Calculated properties

crystal & symmetry & system & functional & remark & result \\
\hline
antiferrodistortive TiSrO$_{3}$ & - & Ir$_{\mathrm{Ti}}$ center, charge 0, spin 1/2, about C1 symmetry, nucleus: Sr with 12 O at 2.65 to 2.87 Å, 3.38 Å from the atom with the most spin & hybrid DFT (HSE06) & some of the distortion may be the host's own; the sign means little, as η is near 1 & C$_{Q}$(⁸⁷Sr) -5.48 MHz; nuclear quadrupole coupling asymmetry η 0.96 \\
monoclinic HfO2 & P21/c & S on O's site next to Sr on Hf's site, charge -1, spin 1/2, on the O site with 3 Hf at a mean 2.08 Å, about C1 symmetry, nucleus: Sr with 6 O at 2.27 to 2.47 Å and 1 S at 2.92 Å, part of the defect, 2.92 Å from the atom with the most spin & r2SCAN on HSE06 geometries & this charge is never the stable one & C$_{Q}$(⁸⁷Sr) 67.5 MHz; ∫(ρ↑ − ρ↓) dV over the atom's Voronoi cell 0.018 electrons \\